Calculated properties

Within rev-vdW-DF2, the band of the bend of SiH bonded to four Si (2 modes per cell) at the reacting site after the step Si2H6(g) → Si2H5* + H* (at an adatom and the nearest rest atom (bare Si and bare Si)) on clean Si(111)-2×2 with adatoms (cell covering 1.5 square nanometres) (remark: not checked against measurements; the product may have lower forms) is found to have an IR intensity per cell with the field normal to the surface of 0.0 km/mol.